DFT results

a-InGaZnO$_4$ (cooling rate 270 K/ps), O atom (neighbours Ga at 1.80 Å (which has 4 O), Zn at 1.94 Å (4 O), In at 2.12 Å (5 O)), quenched sample no. 2, free of defects, convolved with a 1 eV broadening function, energies calibrated on the observed peak of ZnO / r2SCAN with half a core hole (remark: not checked against measurements; a learned potential made the glass) / O K-edge absorption cross section at the 1st of 3 peaks 0.98 Mb / O K-edge XAS peak cross-section (peak 2 of 3) 0.91 Mb / O K-edge XANES peak cross-section (peak 3 of 3) 0.79 Mb